Calculated properties

loss of one H atom from adsorbed CH2NH to the surface, forming CHNH* and H*, on Si-terminated MoSi2(112) in the tetragonal phase by rev-vdW-DF2 (remark: this method missed its lab check) -> activation energy from the adsorbed reactant 1.14 eV, apparent activation energy relative to the gas-phase reactant -0.62 eV
dissociation of adsorbed SiICH3 into SiCH3* and I* on Si-terminated C54 TiSi2(111) by optB88-vdW//rev-vdW-DF2 (remark: the same calculation in rev-vdW-DF2 missed its lab check) -> activation energy from the adsorbed reactant 0.31 eV
Al–Cl bond scission of AlCl* to Al* + Cl* over Mo(111) by RPBE//rev-vdW-DF2 -> activation energy from the adsorbed reactant 0.07 eV, apparent activation energy relative to the gas-phase reactant -2.98 eV
MoO2(NH3)Cl* → MoO2(NH3)* + Cl* on the Mo/N-terminated β-Mo2N(001) surface by rev-vdW-DF2 (remark: this method missed its lab check; the barrier may be too low, as DFT didn't follow the whole path) -> activation energy from the adsorbed reactant 0.45 eV
Al(CH3)2BrCl(ads) → Al(CH3)2Cl(ads) + Br(ads) on Al3Sc(111) with mixed Al/Sc termination by rev-vdW-DF2 (remark: this method missed its lab check) -> activation energy from the adsorbed reactant 0.08 eV
the reaction Ru(C6H6)* → Ru* + C6H6* on Ru(0001) by RPBE//rev-vdW-DF2 (remark: DFT didn't follow the whole path) -> activation energy from the adsorbed reactant 1.38 eV
SiCl2CH2CHCH2* ⟶ SiClCH2CHCH2* + Cl* at the Ni-terminated (100) facet of δ-phase Ni2Si (lattice constants b < a < c) by r2SCAN+rVV10//rev-vdW-DF2 (remark: the same calculation in rev-vdW-DF2 missed its lab check) -> activation energy from the adsorbed reactant 0.35 eV
decomposition of adsorbed Ni(cyclo[C(CHCH3)CHCHCHCH]) to an adsorbed nickel atom and adsorbed cyclo[C(CHCH3)CHCHCHCH] on the NiAl(110) surface terminated by both aluminum and nickel by r2SCAN+rVV10//rev-vdW-DF2 (remark: the same calculation in rev-vdW-DF2 missed its lab check; DFT didn't follow the whole path) -> activation energy from the adsorbed reactant 1.43 eV
Ta(cyclo[CCHCHCHCH])* dissociation on Al-terminated Al3Ta(110) (forming Ta* + cyclo[CCHCHCHCH]*) by optB88-vdW//rev-vdW-DF2 (remark: the same calculation in rev-vdW-DF2 missed its lab check; only an estimate, as no saddle converged) -> activation energy from the adsorbed reactant 2.44 eV
Al–F bond scission on Al-terminated RuAl(100) (*Al(CH3CH(CH2)CH3)F2 → *Al(CH3CH(CH2)CH3)F + *F) by RPBE//rev-vdW-DF2 -> activation energy from the adsorbed reactant 0.94 eV, apparent activation energy relative to the gas-phase reactant -0.67 eV
WO2Cl* → WOCl* + O* on W(110) by RPBE//rev-vdW-DF2 -> activation energy from the adsorbed reactant 0.10 eV
the reaction Al(CH3)3Cl* → Al(CH3)2Cl* + CH3* on Al/Rh-terminated RhAl(110) by RPBE//rev-vdW-DF2 (remark: a pose with a barely broken bond is lower) -> activation energy from the adsorbed reactant 0.06 eV
SiSiSi* → Si2* + Si* on Rh(111) by optB88-vdW//rev-vdW-DF2 (remark: the same calculation in rev-vdW-DF2 missed its lab check; an adsorbate's atoms are at most weakly bonded to each other) -> activation energy from the adsorbed reactant 0.09 eV
the reaction SiH2(CH3)2* → SiH2CH3* + CH3* on Cu(111) by r2SCAN+rVV10//rev-vdW-DF2 (remark: the same calculation in rev-vdW-DF2 missed its lab check; only an estimate, as no saddle converged) -> activation energy from the adsorbed reactant 1.01 eV, apparent activation energy relative to the gas-phase reactant 0.18 eV
cleavage of oxygen from surface-bound HCHO, with CH2 and O both staying adsorbed, on Mo5Si3(110) terminated by silicon by RPBE//rev-vdW-DF2 -> activation energy from the adsorbed reactant 1.04 eV, apparent activation energy relative to the gas-phase reactant -0.03 eV
the reaction Si2H6* → SiH3SiH2* + H* on Si-terminated CoSi2(111) precovered with 3.6 CO per nm², 1.12 nm² cell by RPBE//rev-vdW-DF2 (remark: the reactant is unbound in this method, so this means little) -> activation energy from the adsorbed reactant 0.86 eV